Calculated properties

With r2SCAN meta-GGA, we obtain for monoclinic HfSiN₂O in P2₁ (remark: doubtful) a conduction-band effective mass of 3.21 m_0. With RPBE, we obtain for Rb2Se3 in Cmc21 (-0.75% uniaxial strain along [010]) a conduction-band effective mass of 0.48 m_0. Calculations on monoclinic ordered Sn₀.₂Ge₀.₁Si₀.₇ in Cm (-2% biaxial strain in the (010) plane) with DFT (PBEsol) (remark: doubtful: the gap is so narrow that the bands may be inverted) yield a conduction-band effective mass of 0.29 m_0. Calculations on hexagonal ordered W₀.₇₅Mo₀.₂₅S₂ in P-6m2 (+1.5% biaxial strain in the (0001) plane) with GFN1-xTB (tight binding) yield a conduction-band effective mass of 0.82 m_0. Calculations on tetragonal PbTiO₂Te in P4mm with WC yield a conduction-band effective mass of 0.58 m_0. Calculations on trigonal ScGe₂SbTe₅ in P3m1 (+1.2% biaxial strain in the (0001) plane) with DFT-LDA (remark: doubtful: the gap is so narrow that the bands may be inverted) yield a conduction-band effective mass of 0.19 m_0. With DFT (PBE), we obtain for cubic perovskite BaTiO₃ (-2% biaxial strain in the (111) plane) a conduction-band effective mass of 0.58 m_0. Experiment gives unstrained BaTiO3 (P4mm) an electron mass of 6.5 m_e. Calculations on rhombohedral ordered CdSn₀.₅Ge₀.₅O₃ in R3 with DFT (PBE) yield a conduction-band effective mass of 0.16 m_0. With r2SCAN meta-GGA, we obtain for monoclinic ZrGe₂Si₃N₈ in C2 a conduction-band effective mass of 0.46 m_0. Calculations on tetragonal CdGePb₂O₄ in I4mm with r2SCAN meta-GGA yield a conduction-band effective mass of 1.66 m_0. With DFT (PBE), we obtain for hexagonal Be₂YN₂Cl in P-6m2 a conduction-band effective mass of 1.06 m_0. With revPBE, we obtain for zinc-blende CdTe in F-43m (+2.4% uniaxial strain along [110]) a conduction-band effective mass of 0.07 m_0. Experiment gives unstrained CdTe (F-43m) an electron mass of 0.098 m_e (polaron mass, cyclotron resonance). With r²SCAN+D4, we obtain for SiO2 in P6222 (-1% biaxial strain in the (11-20) plane) a conduction-band effective mass of 0.53 m_0. Experimentally, SiO2 (amorphous) has an electron mass of 0.5 m_e (film, tunnelling effective mass, thermally grown thin oxide, Fowler-Nordheim tunnelling). With PBE+D3, we obtain for trigonal CaZn₂P₂ in P-3m1 (+1.5% biaxial strain in the (11-20) plane, other dimensions held) a conduction-band effective mass of 0.33 m_0. With r2SCAN meta-GGA, we obtain for Ga2ScBN4 in Pm a conduction-band effective mass of 0.28 m_0. Calculations on trigonal PbMgSSe in P3m1 with GLLB-SC yield a conduction-band effective mass of 0.26 m_0. Calculations on moschelite (HgI) in I4/mmm (+1.5% uniaxial strain along [100], other dimensions held) with DFT-LDA yield a conduction-band effective mass of 0.15 m_0. Calculations on monoclinic ordered Ga₀.₅Al₀.₅P₀.₇₅As₀.₂₅ in Cm with DFT-LDA yield a conduction-band effective mass of 0.13 m_0. Calculations on InAlN2 in P3m1 with DFT (PBE) yield a conduction-band effective mass of 0.13 m_0. With GLLB-SC, we obtain for a sheet of InTe (+0.5% biaxial strain in its plane) a conduction-band effective mass of 0.16 m_0. With rSCAN, we obtain for tetragonal LaSi₂TaO₈ in I-4m2 (remark: doubtful) a conduction-band effective mass of 2.52 m_0. With DFT (PBEsol), we obtain for GeZrO3 in Amm2 (on the lattice of GeSnO3) a conduction-band effective mass of 0.50 m_0. Calculations on tetragonal ordered NaTa₀.₅Nb₀.₅O₃ in P4/m with DFT (PBE) yield a conduction-band effective mass of 0.43 m_0. Calculations on monoclinic BaSr₂Zn₃O₆ in C2 with DFT-LDA yield a conduction-band effective mass of 0.37 m_0. With DFT (PBEsol), we obtain for orthorhombic Ga₄Al₂P₅As in Pmm2 (-1% uniaxial strain along [010]) a conduction-band effective mass of 0.37 m_0. Calculations on tetragonal ordered Sc₀.₂₅In₀.₂₅Al₀.₅N in P4/mmm with DFT (PBE) (remark: doubtful) yield a conduction-band effective mass of 0.29 m_0. Calculations on spinel Y₂CdS₄ in Fd-3m (at 1.5 GPa) with DFT-LDA yield a conduction-band effective mass of 0.21 m_0. Calculations on tetragonal Na₂Zn₂CSe in P4mm (-1.2% uniaxial strain along [001]) with RPBE+D3 yield a conduction-band effective mass of 0.13 m_0. With PBEsol+D3, we obtain for rhombohedral ordered Ga₀.₄Al₀.₆As₀.₈Sb₀.₂ in R3m (remark: doubtful: the gap is so narrow that the bands may be inverted) a conduction-band effective mass of 0.06 m_0. With DFT-LDA, we obtain for Al4TeSe2S in P3m1 (+0.8% uniaxial strain along [1-100]) a conduction-band effective mass of 0.45 m_0. With r2SCAN meta-GGA, we obtain for rhombohedral SnSi₁₁ in R3 a conduction-band effective mass of 0.27 m_0. With DFT (PBE), we obtain for Mg3Zn4O7 in R3m (+2% biaxial strain in the (11-20) plane, other dimensions held) a conduction-band effective mass of 0.23 m_0.